Computed values

| crystal | theory | remark | result |
|---|---|---|---|
| Σ3(552)/(112)[1-10] asymmetric tilt GB in bcc Mo | DFT-r2SCAN | - | shortest Mo–Mo interatomic distance 2.45 Å |
| the (10-15) twin boundary in WC-type MoP | DFT-r2SCAN | a lower structure may exist | shortest Mo–Mo interatomic distance 2.73 Å; minimum Mo–P separation 2.35 Å; shortest P–P interatomic distance 2.29 Å |
| the (431) twin boundary in C11b MoSi2 | DFT-r2SCAN | - | shortest Mo–Mo interatomic distance 3.04 Å; minimum Mo–Si separation 2.41 Å; shortest Si–Si interatomic distance 2.39 Å |